First-principles data

orthorhombic Sc4Ga3Si (space group Pmm2, No. 25), neutral Sc vacancy (next to 3 Ga and 4 Si), supercell size: 32 atoms, reference: pure elements by hybrid DFT (HSE06) (remark: doubtful: it includes the strain energy of another functional's geometry) => E_f 3.56 eV
monoclinic SnGe3Si (space group Cm, No. 8), neutral Ge on the Si site (site 2 of 2), supercell size: 30 atoms, reference: pure elements by AM05 (remark: doubtful: it includes the strain energy of another functional's geometry) => E_f -0.13 eV
rhombohedral Hf2GaC (space group R-3m, No. 166), neutral C vacancy, supercell size: 28 atoms, reference: pure elements by r2SCAN+SOC (remark: doubtful: it includes the strain energy of another functional's geometry) => E_f 3.50 eV
tetragonal Li2ClBr (space group P-4m2, No. 115), neutral Cl vacancy, supercell size: 32 atoms, reference: pure elements by MACE-MPA-0 (machine-learned potential) => E_f 3.40 eV